Simulation summary

At the MACE-MPA-0 (machine-learned potential) level, ZrSeH2 (R3m) shows a lowest zone-center optical phonon frequency (negative if imaginary) of 157.7 1/cm. According to PET-OMat-S (machine-learned potential), In4GaAsBi4 (R3m) has a ΔH_f of 0.01 eV atom⁻¹. According to GGA-PBEsol, KTlS5 (Cm) has a lowest zone-center optical phonon frequency (negative if imaginary) of 41.80 1/cm, an ε_∞ (isotropic average) of 6.014 and a n_∞ (orientational average) of 2.452. According to r²SCAN, Ga5NSb4 (Cm) has a density ρ of 5.770 g/cc, an average nearest-neighbour interatomic distance of 2.381 Å, an a of 13.55 Å, a unit cell dimension b of 4.149 Å, a lattice constant c of 10.07 Å and a conventional unit cell angle β of 120.2 deg.